Simulation summary

With r2SCAN, we obtain for Ba4CoCuO6 (C2/m) a density ρ of 6.094 g/cc, an average nearest-neighbor distance of 2.117 angstrom, a unit-cell edge length a of 5.744 angstrom, a b-axis length of 12.80 angstrom, a unit-cell parameter c of 5.752 angstrom and a lattice angle β of the conventional cell of 98.23 °.

With r2SCAN, we obtain for ordered AlP0.25As0.5Sb0.25 (R3m) a density ρ of 3.580 g/cc, an average nearest-neighbor distance of 2.454 angstrom, a unit-cell edge length a of 4.064 angstrom, a unit-cell parameter c of 39.95 angstrom and a mean distance d_avg of the 4 nearest atoms from the Al site of 2.494 angstrom.

Calculations on AgAsF4 (P4/mmm) with r2SCAN yield a density ρ of 5.473 g/cc, an average nearest-neighbor distance of 2.251 angstrom, a unit-cell edge length a of 3.653 angstrom, a unit-cell parameter c of 5.884 angstrom and a mean distance d_avg of the 8 nearest atoms from the As site of 2.200 angstrom.

With HSE06, we obtain for Ca2TiO4 (I4/mmm) a density ρ of 3.682 g/cc, an average nearest-neighbor distance of 2.019 angstrom, a unit-cell edge length a of 3.816 angstrom, a unit-cell parameter c of 11.89 angstrom and a mean distance d_avg of the 6 nearest atoms from the Ti site of 1.925 angstrom.